| Formula | Symmetry | Functional | Result |
|---|---|---|---|
| Y4W2Si3C3 | C2/c | HSE06 | computed VBM–CBM gap 0.00 eV |
| Ba2Pd3AuBi4 | P-4m2 | r2SCAN+rVV10 | unscreened Drude ħω_p 3.94 eV; minimum Drude plasma frequency over polarization directions 2.76 eV; lowest volume plasmon energy Ep 10.88 eV; plasmonic quality factor −ε1/ε2 at 633 nm 0.18; solar-weighted absorptance of an optically thick sample 43 %; luminous transmittance T_lum for a 10 nm thin film 40 % |
| BaAgSn3 | I4mm | r2SCAN | hyperbolic window width 0.00 eV; mean interband ε″ (800–2500 nm) 32 |
| K3LuAs2 | Ibam | r2SCAN+rVV10 | first-neighbor distance r(Lu–As) 2.76 Å; first-neighbor distance r(K–As) 3.28 Å |
| Sr3GaBi | C2/m | HSE06 | computed VBM–CBM gap 0.00 eV |
| SrIrSbO6 | P-31c | r2SCAN | mean local plus induced spin moment per Ir atom 2 μB |
| ZrNi2B2 | Cmc2_1 | r2SCAN | ε″ (interband, 3 eV) 12; ε″ (interband, 5 eV) 7.8 |
| C20H24N2O10 | P-1 | r2SCAN+rVV10 | single-crystal elastic constant C44 9.9 GPa; single-crystal elastic constant C55 13.1 GPa; single-crystal elastic constant C66 23.2 GPa; single-crystal elastic constant C14 -4.3 GPa; single-crystal elastic constant C15 -6.5 GPa; single-crystal elastic constant C16 25.2 GPa |
| Ti8In | I4/mmm | r2SCAN | plasma frequency 2.16 eV; rms Fermi velocity ⟨v_F²⟩^(1/2) 1.83 ×10⁵ m/s; ρ0λ product 21.0 ×10⁻¹⁶ Ω m²; ħω_p,min 2.03 eV; maximum plasma energy ħω_p 2.41 eV; ρ0λ along the best axis 16.8 ×10⁻¹⁶ Ω m² |
| spiroffite (Mn2Te3O8) | - | r2SCAN+U | net magnetization 0.00 μ_B/atom |
| MnSc2HfS6 | R3 | r2SCAN | hole eff. mass (ab plane) 2.7 m_e; hole effective mass along c 6.2 m_e |
| YNi4As | Cmmm | r2SCAN | absorption cross section per particle volume (C_abs/V) for a small sphere immersed in water, 400 to 700 nm 24 μm²/μm³; absorption cross section per particle volume (C_abs/V) for a small sphere immersed in water, 700 to 1350 nm 4.8 μm²/μm³ |
| Ca2GaBi4 | I4/mmm | r2SCAN+rVV10 | ε″ (interband, 0.5 eV) 60; ε″ (interband, 0.75 eV) 40; ε″ (interband, 1 eV) 31; ε″ (interband, 1.25 eV) 23; ε″ (interband, 1.5 eV) 24; ε″ (interband, 2 eV) 15 |
| BaAuScSe3 | Cmcm | r2SCAN+rVV10 | electron density-of-states effective mass 1.4 m_e; conduction band effective density of states Nc at 300 K 4.1e+19 cm⁻³; energy separation between the two lowest conduction bands 0.00 eV; mh* 0.64 m_e; m*_DOS,h 0.82 m_e; effective DOS Nv (T = 300 K) 1.9e+19 cm⁻³ |
| Ba3BiN | P6_3/mmc | r2SCAN+rVV10 | E(VB) − E(VB−1) 0.09 eV |
| PdSiSb | P2_1/c | r2SCAN | reflectance (λ = 450 nm) 61 %; reflectance (λ = 550 nm) 59 %; reflectance (λ = 633 nm) 58 %; reflectance (λ = 650 nm) 58 % |
| La2PdPtCu | P2_1/m | r2SCAN | plasma frequency 2.83 eV; rms Fermi velocity ⟨v_F²⟩^(1/2) 3.52 ×10⁵ m/s; ρ0λ product 23.2 ×10⁻¹⁶ Ω m²; ħω_p,min 2.61 eV; maximum plasma energy ħω_p 3.12 eV; ρ0λ along the best axis 19.3 ×10⁻¹⁶ Ω m² |
| Y4Ga5Ge2 | P2/m | r2SCAN | single-crystal elastic constant C11 115 GPa; single-crystal elastic constant C12 59.7 GPa; single-crystal elastic constant C13 47.9 GPa; single-crystal elastic constant C22 131 GPa; single-crystal elastic constant C23 49.1 GPa; single-crystal elastic constant C33 140 GPa |
| LaMgPd2Al | P4/nmm | r2SCAN | single-crystal elastic constant C11 111 GPa; single-crystal elastic constant C12 58.2 GPa; single-crystal elastic constant C13 74.0 GPa; single-crystal elastic constant C33 105 GPa; single-crystal elastic constant C44 20.3 GPa; single-crystal elastic constant C66 18.4 GPa |
| FeRuRhGa | F-43m | r2SCAN | magnetic polarization J 0.92 T; spin polarization at the Fermi level 64 % |
| Ba2CaLa | P4mm | r2SCAN | on-site magnetic moment m_Ca -0.07 μB; on-site magnetic moment m_La 0.28 μB |
| CsCrOsO6 | P312 | r2SCAN | net magnetization 0.00 μ_B/atom |
| C13H22O3 | P2_1 | r2SCAN+rVV10 shifted to the HSE06 gap | 589 nm refractive index for polarization 5° off the c-axis 1.60; refractive index along the b axis at 589 nm 1.65; principal refractive index at 589 nm (axis close to the bc-plane normal) 1.65 |
| La6Al2SiS14 | P3 | r2SCAN | hole eff. mass (ab plane) 2.6 m_e; hole effective mass along c 0.41 m_e |
| Sc2PTe | P6_3/mmc | r2SCAN | reflectance (λ = 450 nm) 35 %; reflectance (λ = 550 nm) 36 %; reflectance (λ = 633 nm) 39 %; reflectance (λ = 650 nm) 39 % |
| SrPd2In | Pmma | r2SCAN | n(Pd 4d) per atom summed over filled states 9.5; barycentre of the filled part of the Pd 4d band referenced to the Fermi energy -2.69 eV; n(In 5s) per atom summed over filled states 1.4; barycentre of the filled part of the In 5s band referenced to the Fermi energy -5.48 eV; n(In 5p) per atom summed over filled states 2.3; barycentre of the filled part of the In 5p band referenced to the Fermi energy -2.09 eV |
| Na4InSbO6 | C2 | r2SCAN | average volume of sodium atoms by Bader partitioning 7.9 Å^3; average volume of indium atoms by Bader partitioning 12.1 Å^3; average volume of antimony atoms by Bader partitioning 9.3 Å^3; average volume of oxygen atoms by Bader partitioning 15.3 Å^3 |
| PaVI6 | P-31m | HSE06 | computed VBM–CBM gap 2.43 eV |
| Y2AgBi4 | P-4m2 | r2SCAN+rVV10 | formation energy from the elements -0.56 eV per atom |
| Cu6Au2Ge | P2/m | r2SCAN | formation energy from the elements 0.06 eV per atom |
| CeAu4Zn2 | I4/mmm | r2SCAN | orbital-resolved DOS at EF for Ce 5d (eV⁻¹ per Ce atom) 0.87; orbital-resolved DOS at EF for Ce 4f (eV⁻¹ per Ce atom) 0.85; orbital-resolved DOS at EF for Au 5d (eV⁻¹ per Au atom) 0.063; orbital-resolved DOS at EF for Zn 3d (eV⁻¹ per Zn atom) 0.005 |
| CaZnGa | Pnma | r2SCAN | L* 82; CIELAB a* -4; CIELAB b* 3; chroma in the CIE L*a*b* colour space 5 |